otherwise H-covered GaN(0001), reaction NH2* + H* → NH3(g) (recombinative desorption) at two neighbouring top atoms (Sc-NH2 and Ga-H), H on three top atoms in four, 1.05 nm² cell by r²SCAN+rVV10 (remark: the surface rearranged as it relaxed) => zero-point correction to the activation barrier -0.10 eV, zero-point correction to the reaction energy (to the separated products) -0.01 eV
dimerized (100) surface of Si0.5Ge0.5 with (2×1) periodicity and one hydrogen atom adsorbed on each dimer atom, surface Si atom (bonded to Si and 2 Ge, and to O of the adsorbate; 2.6 Å below the adsorbate-free surface's top heavy atom) beside reacted MoO2Cl2 (split into Cl2HMoO (with H from the slab, on Ge) and O (on Si)), adsorbed at a surface density of 0.82 × 10¹⁴ per cm² by r²SCAN ΔSCF on r²SCAN+rVV10 geometries (remark: its lab check passed, but had no case like this; one random arrangement of the alloy; other products may be lower) => core-level Si 2p3/2 binding energy (from the vacuum level of the adsorbate-free surface, calibrated to one measured line) 104.78 eV, core-level Si 2p3/2 binding-energy shift (relative to the substrate's own line) 0.82 eV, initial-state part of the Si 2p3/2 shift (relative to the substrate's own line) 0.52 eV, final-state (screening) part of the Si 2p3/2 shift (relative to the substrate's own line) 0.30 eV
α-aluminium trifluoride, Mo_Al, best-case growth conditions for incorporation, μ_Mo = 0 eV and μ_Al = -5.07 eV with the elemental standard states as zero by r²SCAN with HSE06 band edges (remark: not checked against measurements) => formation energy with Fermi level at valence band top (charge +1) -4.00 eV, formation energy with Fermi level at valence band top (charge 0) 0.59 eV, formation energy with Fermi level at valence band top (charge -1) 10.19 eV, formation energy with Fermi level in mid gap 0.59 eV
reaction Mo(EtCp)* → Mo(cyclo[C(CHCH3)CHCHCHCH])* + H* on Mo(110) by optB88-vdW//rev-vdW-DF2 (remark: the same calculation in rev-vdW-DF2 missed its lab check) => activation barrier from the adsorbed reactant 0.33 eV
InGaZnO4 in the amorphous phase, Ga atom (bonded to 4 O and 1 H; to 4 O without the defect; 1.80 Å from the defect) at interstitial H (charge -1; as H on metal; nearest metals Zn at 1.8 Å, Ga at 1.8 Å, In at 2.1 Å, In at 2.7 Å and Zn at 3.1 Å) by HSE06 on r²SCAN geometries (remark: such values missed their lab check; a learned potential made the glass; usually not the lowest form at this charge; the sign means little, as η is near 1) => quadrupole coupling C_Q of ⁷¹Ga 14.7 MHz
monoclinic zirconium(IV) oxide [#14], Cl_O, charge +2, spin 1/2, on the O site with 3 Zr at a mean 2.09 Å, about C1 symmetry, nucleus: Zr with 6 O at 2.03 to 2.20 Å and 1 Cl at 2.48 Å, 4.2 Å from the atom with the most spin by DD-PBE0 on HSE06 geometries (remark: this charge is never the stable one) => quadrupole coupling eQVzz/h of ⁹¹Zr -30.4 MHz, net spin on the atom (in its Voronoi cell) 0.000 electrons
monoclinic hafnium(IV) oxide [#14], Ti_Hf-N_i pair, charge +3, C1 symmetry, local vibrational mode: the 2nd highest of 2 by r2SCAN (remark: its lab check passed, but had no case like this; the structure may be metastable in r2SCAN; may lie within the host's longitudinal optical band) => harmonic wavenumber 855 cm-1, harmonic wavenumber (96-site cell) 857 cm-1, harmonic wavenumber (¹⁵N in place of ¹⁴N at the defect's N) 843 cm-1, harmonic wavenumber (¹⁸O in place of ¹⁶O at an O 1.40 Å from the defect's N) 847 cm-1
bare Mo(110) versus amorphous SiO2 with 4.1 OH per nm², initial uptake of HfCl4 after the inhibitor bis(dimethylamino)dimethylsilane (100 Pa; a layer with a one-molecule gap in each cell wherever it stays), precursor at 10 Pa by transition-state theory on r²SCAN+rVV10 (no better than guessing on published processes) (remark: this method missed its lab check on sticking probabilities; first steps on ideal surfaces, not a film's selectivity; one patch of a glass that a learned potential made; the slab has a lower form; this approach missed its lab check on selectivity; uptake on Mo(110) may be too high; uptake on SiO2 may be too high) => log10 of the uptake rate on Mo(110) over that on SiO2 (150 °C) 0.1, log10 of the uptake rate on Mo(110) over that on SiO2 (250 °C) 0.5, log10 of the uptake rate on Mo(110) over that on SiO2 (350 °C) 1.1
F_O defect in a-In-Ga-O (In/Ga = 1/5), defect charge +1, fluoride anion with Ga–F bonds of 1.91 Å and 2.12 Å by r2SCAN (remark: a learned potential made the glass) => highest harmonic wavenumber of the defect's atoms, with the host held 395 cm-1, Bader charge of that F -0.79 e
initially clean Ir(111) after adsorption of 1.3 F atoms per nm², A = 0.76 nm² per surface cell by RPBE//r²SCAN+rVV10 (remark: r2SCAN+rVV10 missed its lab check on level shifts) => work function 5.79 eV, change in work function from the unmodified surface 0.43 eV
reaction Co(Cp)* → Co(cyclo[CCHCHCHCH])* + H* on Co(0001) by harmonic transition-state theory on r²SCAN+rVV10//rev-vdW-DF2 (remark: the same calculation in rev-vdW-DF2 missed its lab check on barriers) => log10 of the forward rate constant in s⁻¹ (200 °C) 3.9, log10 of the forward rate constant in s⁻¹ (300 °C) 5.5, log10 of the forward rate constant in s⁻¹ (400 °C) 6.7, log10 of the backward rate constant in s⁻¹ (300 °C, per site at unit coverages) 6.3
Zn(C2H5)2* dissociation into Zn(C2H5)* and C2H5* on Cl-precovered Rh(111) (6.0 Cl/nm²), lateral cell area: 1.01 nm² by rev-vdW-DF2 => Zn-C distance in the transition state (breaking bond) 2.09 Å, magnitude of the transition state's imaginary frequency (rigid slab) 229 cm-1, net Bader charge on the adsorbate in the transition state 0.36 e, zero-point correction to the forward barrier -0.03 eV
cubic zirconium(III) nitride (ZrN) [#225], free-standing 1.19 nm thick (111) film, atomic layers: 9, termination: Zr on both faces by r2SCAN (remark: magnetic here, unlike the bulk, perhaps spuriously) => relaxed interlayer spacing (layers 1 and 2 from the top) 1.292 Å, relaxed interlayer spacing (layers 2 and 3 from the top) 1.290 Å, relaxed interlayer spacing (layers 3 and 4 from the top) 1.346 Å
a 3-atom W cluster on bare CoSi2(111), ending in a Si-Co-Si trilayer, unreacted with the surface by RPBE (remark: the same calculation in r2SCAN+rVV10 missed its lab check; rests on an intact structure that is metastable against reacting with the surface) => energy of the heaped or upright form less the flat-lying form 3.75 eV
reaction Ru(PhEt)(chd)(g) → Ru(s) + 5/6 cyclo[C(CHCH2)CHCHCHCHCH](g) + C6H6(g) + 4/3 CH4(g), PhEt: ethylbenzene, chd: 1,3-cyclohexadiene by CCSD(T) with measured sublimation enthalpies => reaction enthalpy at 298 K -0.79 eV
bimolecular gas-phase abstraction step H + SiF4 → SiF3 + HF by ωB97M-V//ωB97X-D3(BJ) (remark: this method missed its lab check on activation energies) => activation enthalpy at 298 K (from separated reactants, doublet path) 180.6 kJ/mol
adsorbate-free β-Si3N4(0001), Cl atom (bonded to Si of the surface) of reacted BCl3 (split into BCl2 (on N and Si) and Cl (on Si)), adsorbed at a surface density of 0.67 × 10¹⁴ per cm² by r²SCAN+rVV10 (remark: the surface is metastable, as it has a lower form; other products may be lower) => bond length Cl-Si (to the surface) 2.03 Å, height above the adsorbate-free surface's top heavy atom 1.6 Å
gaseous [GaCl2Br]2 by PBE0-D3(BJ) => dipole moment 0.02 D, HOMO energy -8.97 eV, theoretical HOMO-LUMO gap 6.73 eV, zero-point energy 21.1 kJ/mol, standard entropy at 298 K 507 J/(mol K), harmonic wavenumber of the strongest infrared band 307 cm-1
M-phase (P21/c) Hf0.5Zr0.5O2 (110) film with 8 layers of metal ions and vacuum on both sides, Hf/Zr alternating plane by plane, after adsorption of 5 H2O per side per 38 Å² cell by r²SCAN+rVV10 (remark: the same calculation in HSE06 missed its lab check; some molecules are loosely bound and turn easily; sensitive to the arrangement of H; the k-mesh can miss a band edge) => ionisation energy (from the bulk band edge, face with the higher vacuum level) 6.84 eV, ionisation energy (from the bulk band edge, face with the lower vacuum level) 6.60 eV
gaseous Mo(CO)(NO), name: carbonyl(nitrosyl)molybdenum by PBE0-D3(BJ)//ωB97X-D3(BJ) (remark: not checked against measurements; the double hybrid and the other functionals disagree; a ground state's spin is unsure) => vertical electron affinity 1.17 eV, adiabatic electron affinity 1.21 eV
an isolated pair of neutral Mn and Nb atoms, lowest electronic state found, relative to the separate atoms by scalar-relativistic PBE0 (remark: not checked against measurements) => interaction energy (0.25 Å apart) 10458.9 eV, interaction energy (0.3 Å apart) 6889.8 eV, interaction energy (0.35 Å apart) 4583.5 eV, interaction energy (0.4 Å apart) 3187.6 eV, interaction energy (0.45 Å apart) 2287.3 eV, interaction energy (0.5 Å apart) 1671.5 eV
Br2 on Si(100)(2×1) with a single OH and a single H on each dimer, the OH groups aligned on one side of the row, coverage 0.85 per nm², reacted: split into 2 × Br (on Si), 1 Br-Br bond opened by rev-vdW-DF2//r²SCAN+rVV10 (remark: not checked against measurements; other products may be lower) => reactive adsorption energy from the gas (negative if exothermic) -2.61 eV
gas-phase dissociative ionization e⁻ + GeCl4(NMe3) → GeCl3(NMe3)⁺ + Cl + 2 e⁻ by r²SCAN-D4//ωB97X-D3(BJ) (remark: not checked against measurements) => thermochemical threshold energy at 0 K 9.18 eV
gas-phase dissociative electron attachment e⁻ + PtMe2 → PtMe⁻ + CH3 by CCSD(T)//ωB97X-D3(BJ) (remark: not checked against measurements) => thermochemical threshold energy at 0 K 1.12 eV
aqueous reaction Si(NH2)3(N(CH3)(SiH3)) + H3PO4 → SiH3(NHCH3) + Si(NH2)3(OP(O)(OH)2), solutes in molecular (undissociated) form, 1 M in pure water, implicit solvation only by PBE0-D3(BJ)/SMD//B3LYP-D4 (remark: checked against only a few measurements) => Gibbs energy of reaction at 25 °C -86.2 kJ/mol
indium gallium oxide (amorphous, 2 In per 1 Ga), O atom (bonded to 1 In and 2 Ga; 2.91 Å from the defect) at interstitial H (charge -1; as a hydroxyl; nearest metals Ga at 2.4 Å, In at 2.7 Å, In at 2.8 Å, In at 2.8 Å and In at 3.2 Å) by HSE06 on r²SCAN geometries (remark: such values missed their lab check; a learned potential made the glass; it may ionize in a larger cell; metals trap two of the electrons, and in HSE06 such forms are almost never as stable as charge +1) => quadrupole coupling C_Q of ¹⁷O 5.47 MHz
amorphous In-Ga-Zn oxide (In:Ga:Zn = 3:1:2), Zn atom (neighbours O at 1.97, 1.99, 2.00 and 2.25 Å; H at 1.75 Å; nearest metal Zn at 2.89 Å; 1.75 Å from the defect) at interstitial H (charge 0; as H on metal; nearest metals Zn at 1.7 Å, Zn at 1.9 Å, In at 2.7 Å, Ga at 3.1 Å and In at 3.3 Å) by HSE06 on r²SCAN geometries (remark: a learned potential made the glass; the structure isn't a minimum in HSE06; this form is never the stable one in HSE06) => net s spin on the atom (in its PAW sphere) -0.004 electrons, net p spin on the atom (in its PAW sphere) 0.010 electrons, net d spin on the atom (in its PAW sphere) 0.047 electrons
Mg–Hf pair (neutral atoms, isolated), lowest electronic state found, relative to the separated-atom limit by scalar-relativistic PBE0 (remark: not checked against measurements; lacks spin-orbit coupling, which matters here) => interaction energy (2.6 Å apart) -0.017 eV, interaction energy (2.8 Å apart) -0.267 eV
unmodified anatase TiO2(101), reaction Ti* + MoF6(g) → [1 Mo in Ti's place, with 2 F adsorbed]* + TiF4(g) at a top Ti atom (originally bonded to 5 O), A = 1.55 nm² per surface cell by RPBE//r²SCAN+rVV10 (remark: not checked against measurements) => reaction energy of the conversion -2.12 eV
rock-salt MgO with 8 Be for Mg in 16 formula units, lowest arrangement found, stress-free, space group P1, pseudocubic axes a ≤ b ≤ c, single domain at 0 K and fixed strain by PBEsol (remark: the same calculation in r2SCAN+rVV10 missed its lab check; the rock-salt cell is probably only metastable; the rock-salt cell is far from its ideal form; r2SCAN+rVV10 misses the rise in permittivity seen in real (Be,Mg)O films) => lowest principal static permittivity 8.69, middle principal static permittivity 9.63, highest principal static permittivity 10.5
pristine copper (111) substrate, C atom (bonded to 2 H and 2 C; one of 2 alike) of intact adsorbed tricarbonyl(1,3-cyclohexadiene)ruthenium, adsorbed at a surface density of 1.14 × 10¹⁴ per cm² by r²SCAN on r²SCAN+rVV10 geometries (remark: at best metastable, as a reacted form is lower; the hole is probably overscreened in this small cell; a charge-transfer final state, so the main line may lie higher) => Bader charge of C (with the core hole, counting its charge) -1.06 e, adsorbate's gain of Bader electrons with the core hole (which overstates the charge transfer) 0.74
indium gallium oxide (amorphous, 3 In per 1 Ga), H atom (neighbours Ga at 1.55 Å (which has 4 O); nearest O at 2.53 and 2.54 Å; H at 2.02 Å) at an O vacancy holding two H (charge 0; as two H on metals; the missing O was bonded to 1 In and 2 Ga; nearest metals Ga at 1.9 Å, Ga at 2.0 Å, In at 2.3 Å, In at 3.2 Å and Ga at 3.2 Å) by LAK on r²SCAN geometries (remark: such values missed their lab check, which had only other elements; a learned potential made the glass) => quadrupole coupling C_Q of ²H 0.079 MHz, field-gradient asymmetry η 0.10